C10H8O6Pb [C2/c] by r2SCAN+rVV10 -> modulus of rigidity (G) 12.8 GPa, Young's modulus E 32.7 GPa, Poisson ratio 0.28, crystal density 2.99 g cm⁻³, hydrostatic bulk modulus 21.0 GPa, universal anisotropy factor AU 1.8
Cs2RuO2F4 [C2/m] by DFT-HSE06 -> theoretical band gap 3.1 eV
AgGdO2 [P63/mmc] by DFT-r2SCAN -> electron band mass 0.66 m_0
BiYBa [I4/mmm] by r2SCAN+rVV10 -> log-log slope of magnetic moment versus volume 0.07, hydrostatic bulk modulus 36.8 GPa
NpCaS3 [Pnma] by DFT-r2SCAN -> mean atomic volume 23 A^3/atom
PuTl3Na3I8 [R-3m] by r2SCAN+U -> Pu spin moment magnitude (with SOC) 5.50 μB, total spin magnetization with SOC 5.85 μB per formula unit
AlLa3O6 [Cmc21] by DFT-r2SCAN -> C44 51.3 GPa, C55 44.9 GPa, C66 34.9 GPa
AgPt2Pd3 [P4/mmm] by DFT-r2SCAN -> net magnetic moment μ 0.2 μ_B/atom
Na2Sr2MoO6 [C2/m] by DFT-r2SCAN -> non-SOC r2SCAN band gap 2.99 eV
Zn2Ag6Sr [P4/mmm] by DFT-r2SCAN -> closest Zn–Zn contact distance 2.55 Å, nearest-neighbour Ag–Zn distance 2.65 Å, closest Ag–Ag contact distance 2.89 Å, nearest-neighbour Sr–Zn distance 3.28 Å
GaCu6PtBa2 [R-3m] by DFT-r2SCAN -> 5p-projected electron count per Ba site in the occupied bands 6.0, centre of gravity of the occupied Ba 5p states with respect to the Fermi energy -14.12 eV, 5d-projected electron count per Pt site in the occupied bands 9.3, centre of gravity of the occupied Pt 5d states with respect to the Fermi energy -3.19 eV, 3d-projected electron count per Cu site in the occupied bands 9.8, centre of gravity of the occupied Cu 3d states with respect to the Fermi energy -3.12 eV
Ti6ON5 [C2/m] by DFT-r2SCAN (remark: metallic, and in good metals electrons carry most of the heat) -> Wiedemann–Franz estimate of κe at T = 300 K 20 W/m·K, bulk-to-shear modulus ratio 1.58, longitudinal acoustic velocity 9.72 km s⁻¹, sound velocity vT (shear mode) 5.70 km s⁻¹, vm 6.32 km s⁻¹, Debye temperature 886 K, minimum lattice thermal conductivity κ_min 2.6 W/m·K
Ga2Ca3N4 [C2/c] by DFT-r2SCAN -> electron band mass 0.29 m_0
SnCdNa2O4 [P2/m] by DFT-r2SCAN -> energy separation between the two highest valence bands 0.24 eV
Bi5Pt [Cm] by r2SCAN+rVV10 -> plasma frequency ωp 3.88 eV, rms band velocity at the Fermi level 7.02 ×10⁵ m/s, ρλ 23.9 ×10⁻¹⁶ Ω m², lowest free-carrier plasma energy 3.03 eV, maximum plasma energy ħω_p 4.88 eV, best-axis ρλ 15.6 ×10⁻¹⁶ Ω m²
YIr3Ge2 [P6/mmm] by DFT-r2SCAN -> plasma frequency ωp 5.19 eV, rms band velocity at the Fermi level 7.85 ×10⁵ m/s, ρλ 15.9 ×10⁻¹⁶ Ω m², lowest free-carrier plasma energy 2.92 eV, maximum plasma energy ħω_p 7.98 eV, best-axis ρλ 7.26 ×10⁻¹⁶ Ω m²